Simulation summary

Within r2SCAN+rVV10 with HSE06 band edges, hexagonal molybdenum diselenide (0001)/orthorhombic germanium selenide (100) is found to have a valence band discontinuity ΔE_v (positive if higher in the film) of -0.485 eV and a conduction band discontinuity ΔE_c (positive if higher in the film) of -0.415 eV.
Within r2SCAN+rVV10, I41/amd LuPO4(100) on P42/mnm MgF2(110) is found to have a W_sep of 0.656 J m⁻², a shortest nearest-neighbour distance across the interface of 2.18 angstrom and an interface dipole barrier of -0.975 eV.
Fm-3m Pd(100) on Fm-3m BaO(100) was studied in r2SCAN+rVV10 (remark: this method failed a lab check: work of separation), where its W_sep equals 1.26 J m⁻².
La₂SnSe (I4₁/amd, tetragonal) was studied in r2SCAN+rVV10, where its compression modulus equals 59 GPa.
Within r2SCAN+rVV10, the cubic calcium fluoride (110)/cubic strontium titanate (110) interface is found to have a W_sep of 0.946 J m⁻², a shortest nearest-neighbour distance across the interface of 2.24 angstrom and an interface dipole barrier of -1.41 eV.
the interface of AlSb₀.₅P₀.₅ with Al₀.₄₃₇₅In₀.₅₆₂₅As (substrate: InAs₀.₅P₀.₅(001)) was studied in HSE06 + SOC, where its conduction band discontinuity ΔE_c (positive if higher in the second layer) equals -0.232 eV, its valence band discontinuity ΔE_v (positive if higher in the first layer) equals 0.104 eV, its theoretical band gap of the first layer equals 1.26 eV and its theoretical band gap of the second layer equals 1.14 eV.
Within r2SCAN+rVV10, the tetragonal pentatungsten trisilicide (100)/cubic SiC₂N₄(100) interface is found to have a shortest nearest-neighbour distance across the interface of 2.05 angstrom and an interface dipole barrier of 0.405 eV.
Fm-3m PbSe(110) on R-3c PrAlO3(11-20), fit 2 was studied in r2SCAN+rVV10 with HSE06 band edges (remark: 4f levels left out), where its valence band discontinuity ΔE_v (positive if higher in the film) equals 2.87 eV and its conduction band discontinuity ΔE_c (positive if higher in the film) equals -2.27 eV.
Within r2SCAN+rVV10, the orthorhombic magnesium heptaboride (010)/cubic barium stannate (110) interface is found to have a W_sep of 3.15 J m⁻², a shortest nearest-neighbour distance across the interface of 1.43 angstrom and an interface dipole barrier of -0.939 eV.
HfTa₂N (P4/nmm, tetragonal) was studied in DFT (r2SCAN), where its G equals 84 GPa and its tensile modulus equals 225 GPa.
Pnma Ca3SiO(100) on P42/mnm SnO2(110) was studied in r2SCAN+rVV10 with HSE06 band edges, where its valence band discontinuity ΔE_v (positive if higher in the film) equals 3.52 eV and its conduction band discontinuity ΔE_c (positive if higher in the film) equals 1.22 eV.
the tetragonal indium(001)/orthorhombic Nb₃B₄(101) interface was studied in r2SCAN+rVV10, where its W_sep equals 2.43 J m⁻², its shortest nearest-neighbour distance across the interface equals 2.46 angstrom and its V_CPD equals -0.0707 eV.
Within r2SCAN+rVV10, Fd-3m LaNi2(111) on P-6m2 GaSe(0001) (remark: this method failed a lab check: work of separation) is found to have a W_sep of 1.33 J m⁻².
the trigonal MgBe₂N₂(0001)/tetragonal copper indium diselenide (103) interface was studied in r2SCAN+rVV10, where its W_sep equals 0.481 J m⁻², its shortest nearest-neighbour distance across the interface equals 1.97 angstrom and its interface dipole barrier equals -0.600 eV.
Within DFT (r2SCAN), Ir₃Ag/a-HfO₂ (remark: a learned potential made the glass; this method failed a lab check: effective work function on HfO₂) is found to have an effective work function of the metal on the dielectric of 4.38 eV.
Within r2SCAN+rVV10, P213 CoSi(110) on Fm-3m Cu(111), fit 2 is found to have a W_sep of 3.07 J m⁻², a shortest nearest-neighbour distance across the interface of 2.21 angstrom and a V_CPD of 0.173 eV.
Within r2SCAN+rVV10 with HSE06 band edges, trigonal germanium nitride (101̄0)/tetragonal zinc cyanamide (110) is found to have a valence band discontinuity ΔE_v (positive if higher in the film) of 0.229 eV and a conduction band discontinuity ΔE_c (positive if higher in the film) of -0.868 eV.
Within r2SCAN+rVV10, the orthorhombic tantalum monoboride (001)/orthorhombic niobium monoboride (001) interface, fit 3 is found to have a W_sep of 7.59 J m⁻², a shortest nearest-neighbour distance across the interface of 1.89 angstrom and a V_CPD of 0.235 eV.
BaPdO₃ (Pm3̄m, cubic) was studied in DFT (r2SCAN), where its formation energy equals -1.49 eV/atom.
Tl₃In₅Se₈ (P422, tetragonal) was studied in DFT (r2SCAN), where its formation energy equals -0.65 eV/atom.
Within r2SCAN+rVV10, the hexagonal palladium silicide (101̄0)/cubic LaMg₃(100) interface is found to have a W_sep of 2.67 J m⁻², a shortest nearest-neighbour distance across the interface of 2.54 angstrom and a V_CPD of 1.68 eV.
Fm-3m CdO(100) on Cmcm InI(111), fit 2 was studied in r2SCAN+rVV10 with HSE06 band edges, where its valence band discontinuity ΔE_v (positive if higher in the film) equals -1.50 eV and its conduction band discontinuity ΔE_c (positive if higher in the film) equals -2.04 eV.
Cmcm ScSi(001) on R-3m MoB2(10-14), fit 4 was studied in r2SCAN+rVV10, where its W_sep equals 2.52 J m⁻², its shortest nearest-neighbour distance across the interface equals 2.05 angstrom and its V_CPD equals -1.14 eV.
R-3m CaCN2(11-20) on P4mm BaTiO3(110) was studied in r2SCAN+rVV10, where its W_sep equals 1.29 J m⁻², its shortest nearest-neighbour distance across the interface equals 2.14 angstrom and its interface dipole barrier equals -0.645 eV.